{"formula": "InGa3Te2Se2", "sg": "R3m", "case": "under biaxial strain of +1% in the (0001) plane, other dimensions fixed", "xc": "SCAN+rVV10", "theoretical E_g (direct) [eV]": 0.317}
{"formula": "strontium rhenium fluoride SrReF6", "sg": "R-3", "xc": "DD-RSH-CAM", "net magnetic moment μ [μ_B/atom]": 0.38}
{"formula": "Ta2WVC2", "sg": "Pm", "xc": "DFT (LDA)", "remark": "doubtful: it includes the strain energy of another functional's geometry", "formation energy [eV atom⁻¹]": -0.46}
{"formula": "tantalum niobium sulfide TaNb3S8", "sg": "R3m", "xc": "rVV10", "remark": "without LO-TO splitting", "maximum zone-center phonon frequency (no LO-TO splitting) [cm^-1]": 378}